DFT results

hydroxylated wurtzite ZnO(0001), with 5.6 bridging OH per nm², surface Zn atom (bonded to 3 O, and to C of the adsorbate; 1.0 Å below the adsorbate-free surface's top heavy atom) beside reacted AlMe3 (split into C2H6Al (on O) and CH3 (on Zn)), coverage 0.92 per nm²
functional: r²SCAN on r²SCAN+rVV10 geometries
remark: the slab has an unscreened polarization field; other products may be lower
ground-state Bader charge of Zn: 1.10 e
final-state Bader charge of Zn, including the core-hole charge: 1.68 e